DFT results

cubic WMn$_7$O$_{12}$ (Im-3, cubic) | r²SCAN | atomic volume 10.1 Å³/atom
trigonal CuLuSe$_2$ (P3m1, trigonal) | r²SCAN | r2SCAN electronic dielectric constant 8.61
γ-MgH2 (Pbcn) | HSE | net magnetic moment μ 0.00 Bohr magnetons per atom
tetragonal HgC$_2$N$_2$ (I-42d, tetragonal) | r2SCAN+D4 | ρ 4.15 g/cm³ | signed distance to the hull of all other phases (positive above) 571 meV per atom [measured: density 4 g/cm³ (tetragonal, 298 K)]
tetragonal HfRu$_2$Si (I4/mmm, tetragonal), spin-unpolarized | GGA-PBE | ρ 11.46 g/cm³ | cohesive energy per atom 6.86 eV per atom
orthorhombic Th$_2$KSe$_6$ (Immm, orthorhombic) | HSE | formation enthalpy -1.64 eV per atom
CrMoBr2Cl4 (Fdd2) | r2SCAN+U+rVV10 | formation enthalpy -1.22 eV per atom
tetragonal ZrMg$_2$ (I4/mmm, tetragonal) | r²SCAN | computed bandgap energy 0.00 eV